DFT results

According to MACE-MPA-0 (machine-learned potential), Mg2SiO4 in Pbam (at 7.5 GPa) has an enthalpy with the Pnma phase taken as zero of 102.4 meV atom⁻¹.